{"formula": "AuCu4", "sg": "#87", "xc": "WC", "N(E) within ~0.2 eV of EF [states/eV per atom]": 0.300}
{"formula": "Sc3ZnAl2", "sg": "#123", "case": "+3% isotropic strain within the (110) plane", "xc": "LDA", "volume per atom [Å³ per atom]": 19}
{"formula": "ZnIn3BiTe4", "sg": "P1", "xc": "LDA", "volume per atom [Å³ per atom]": 33}
{"formula": "MnNiPtAl", "sg": "#216", "xc": "PBEsol", "minimum optical phonon frequency ω_min at the Γ point (imaginary modes negative) [cm⁻¹]": 123.5}
{"formula": "CdZn2STe2", "sg": "#119", "case": "+3% uniaxial deformation along [001]", "xc": "r2SCAN", "remark": "without LO-TO splitting", "highest-frequency Γ mode without LO–TO splitting [cm⁻¹]": 258}
{"formula": "NaLi2LaP2", "sg": "#164", "xc": "r2SCAN", "average lattice thermal conductivity at room temperature [W/m·K]": 3.045, "phonon thermal conductivity κph in the plane normal to c at room temperature [W/m·K]": 3.642, "lattice thermal conductivity parallel to c (300 K) [W/m·K]": 1.851, "direction-averaged lattice contribution to the thermal conductivity at room temperature with every element isotopically pure [W/m·K]": 3.061}
{"formula": "Cd3SSe2", "sg": "#71", "xc": "PBEsol", "formation enthalpy [eV per atom]": -0.5}
{"formula": "MgZnS2", "sg": "#156", "xc": "HSE06+BSE", "n(589 nm) with excitonic effects": 2.398}
{"formula": "K4H3F", "sg": "I4/mmm", "case": "at 6 GPa", "xc": "r²SCAN+D3(BJ)", "remark": "without LO-TO splitting", "highest-frequency Γ mode without LO–TO splitting [cm⁻¹]": 845}
{"formula": "rock-salt NaBr", "sg": "Fm-3m", "xc": "GW (G0W0@PBEsol)", "computed minimum vertical band gap [eV]": 6.685, "observed": "band gap = 7.5 eV (rock-salt, approximate)"}
{"formula": "CdHg3STe3", "sg": "Amm2", "case": "+1.6% biaxial strain in the (001) plane", "xc": "r²SCAN+D4", "computed band gap [eV]": 0.0}
{"formula": "barium aluminum niobate (Ba2AlNbO6)", "sg": "#123", "xc": "PBEsol", "remark": "doubtful", "mean high-frequency relative permittivity": 5.334, "long-wavelength index of refraction (isotropic average)": 2.310}